{"compound": "Y2PtAg3", "space_group": "Pmm2", "method": "r²SCAN", "width of hyperbolic range [eV]": 0.00, "mean interband ε2 from 800 to 2500 nm": 36}
{"compound": "Ag1 Ga3 Y3", "space_group": "#12", "method": "r²SCAN", "width of hyperbolic range [eV]": 0.00, "mean interband ε2 from 800 to 2500 nm": 36}
{"compound": "Al1 In1 Y6", "space_group": "#123", "method": "r²SCAN", "width of hyperbolic range [eV]": 0.00, "mean interband ε2 from 800 to 2500 nm": 35}
{"compound": "NbTeSe2", "space_group": "P2/m", "method": "r²SCAN+rVV10", "width of hyperbolic range [eV]": 0.32, "mean interband ε2 from 800 to 2500 nm": 24}
{"compound": "Mg12InGa3", "space_group": "P4/mmm", "method": "r²SCAN", "width of hyperbolic range [eV]": 0.00, "mean interband ε2 from 800 to 2500 nm": 40}
{"compound": "Ge3 La2 Mg1 Pd4", "space_group": "#115", "method": "r²SCAN", "width of hyperbolic range [eV]": 0.00, "mean interband ε2 from 800 to 2500 nm": 36}
{"compound": "Ca2Pd4BiSb3", "space_group": "P-4m2", "method": "r²SCAN", "width of hyperbolic range [eV]": 0.00, "mean interband ε2 from 800 to 2500 nm": 37}
{"compound": "Mg3Ag4In2Ga2", "space_group": "P-3m1", "method": "r²SCAN", "width of hyperbolic range [eV]": 0.00, "mean interband ε2 from 800 to 2500 nm": 48}
{"compound": "Cu1 Ga2 Se4", "space_group": "#121", "method": "r²SCAN", "width of hyperbolic range [eV]": 0.37, "mean interband ε2 from 800 to 2500 nm": 2.9}
{"compound": "F2 O2 Ru1", "space_group": "#92", "method": "r²SCAN", "width of hyperbolic range [eV]": 0.00, "mean interband ε2 from 800 to 2500 nm": 26}
{"compound": "triiron aluminide", "space_group": "#71", "method": "r²SCAN", "width of hyperbolic range [eV]": 0.00, "mean interband ε2 from 800 to 2500 nm": 28}
{"compound": "AgGa2Sn2", "space_group": "P4/mbm", "method": "r²SCAN", "width of hyperbolic range [eV]": 0.00, "mean interband ε2 from 800 to 2500 nm": 84}
{"compound": "Cu2 Mg1 Rh1", "space_group": "#119", "method": "r²SCAN", "width of hyperbolic range [eV]": 0.00, "mean interband ε2 from 800 to 2500 nm": 23}
{"compound": "Al1 S1 Se2 Y4", "space_group": "#10", "method": "r²SCAN", "width of hyperbolic range [eV]": 0.00, "mean interband ε2 from 800 to 2500 nm": 18}
{"compound": "Br8 Y5", "space_group": "#12", "method": "r²SCAN+rVV10", "width of hyperbolic range [eV]": 0.23, "mean interband ε2 from 800 to 2500 nm": 2.3}
{"compound": "Ag1 Ca3 In1", "space_group": "#63", "method": "r²SCAN", "width of hyperbolic range [eV]": 0.00, "mean interband ε2 from 800 to 2500 nm": 29}
{"compound": "Ti2 Zr1", "space_group": "#63", "method": "r²SCAN", "width of hyperbolic range [eV]": 0.00, "mean interband ε2 from 800 to 2500 nm": 46}
{"compound": "Pd1 Zn6 Zr2", "space_group": "#164", "method": "r²SCAN", "width of hyperbolic range [eV]": 0.00, "mean interband ε2 from 800 to 2500 nm": 53}
{"compound": "Ti2V3Mn", "space_group": "R-3m", "method": "r²SCAN", "width of hyperbolic range [eV]": 0.00, "mean interband ε2 from 800 to 2500 nm": 48}
{"compound": "Ba2 Bi6 Pd1", "space_group": "#164", "method": "r²SCAN+rVV10", "width of hyperbolic range [eV]": 0.00, "mean interband ε2 from 800 to 2500 nm": 50}
{"compound": "Mg4ZnGa2", "space_group": "Cmcm", "method": "r²SCAN", "width of hyperbolic range [eV]": 0.00, "mean interband ε2 from 800 to 2500 nm": 75}
{"compound": "La2PtCu", "space_group": "Pmc21", "method": "r²SCAN", "width of hyperbolic range [eV]": 0.00, "mean interband ε2 from 800 to 2500 nm": 41}
{"compound": "Ag3 Te2", "space_group": "#99", "method": "r²SCAN+rVV10", "width of hyperbolic range [eV]": 0.00, "mean interband ε2 from 800 to 2500 nm": 10}
{"compound": "Bi5 Ca2 Sn1", "space_group": "#65", "method": "r²SCAN+rVV10", "width of hyperbolic range [eV]": 0.00, "mean interband ε2 from 800 to 2500 nm": 56}